Calculated properties

- trigonal InGaAsSb in P3m1, #156, substitutional tin impurity at the antimony site (Sn_Sb), (0001) biaxial strain ε∥ = +0.5% (ordered-cell indexing), 25% Sn: WC density of states within about 0.4 eV of the Fermi energy 0.197 states/eV per atom
- Mg2BeB2O6 in Pnn2: MACE-MPA-0 (machine-learned potential) ω_max(Γ) of the simulation cell 1274 cm⁻¹
- monoclinic Hf₂ZrSe₆ in C2/m, #12, 2D slab, 1L: PBE+D3(BJ) energy of cleavage 0.43 J/m2
- tetragonal ordered Zr₀.₅Ti₀.₅N(110) surface in P4/mmm, #123, 6.6-Å-thick slab: PBEsol surface energy 1.47 J/m2